Formula; Space group; Case; Method; Remark; Result
La3ScZn4; P4/mmm; (110) surface, 4.9 Å film; r²SCAN; -; density of states within about 0.2 eV of the Fermi energy 1.036 states/eV per atom
Y5Te(110) surface; P4/mmm, #123; 10.7 Å film; PBEsol; -; density of states within about 0.2 eV of the Fermi energy 1.395 states/eV per atom
AuZn5(010) surface; P2_1/m, #11; 4.0 Å film; AM05; -; density of states within about 0.2 eV of the Fermi energy 0.420 states/eV per atom
Sc2HfIr3(101) surface; P4/mmm, #123; 11.9 Å film; TM; -; density of states within about 0.2 eV of the Fermi energy 0.497 states/eV per atom
Ca3Mg4; I4/mmm; (101) surface, 3.7 Å film; r²SCAN; -; density of states within about 0.2 eV of the Fermi energy 1.021 states/eV per atom
PtGaGe; F-43m, #216; -; LDA; -; "density of states within about 0.2 eV of the Fermi energy 0.330 states/eV per atom; average Fermi velocity 9.161 10⁵ m/s"
CaCu2Al2; I4/mmm; (100) surface, 8.3 Å film; LDA; doubtful; density of states within about 0.2 eV of the Fermi energy 0.505 states/eV per atom
KAu3Sn3(001) surface; Pmmn, #59; 9.3 Å film; HSE06; -; density of states within about 0.2 eV of the Fermi energy 0.355 states/eV per atom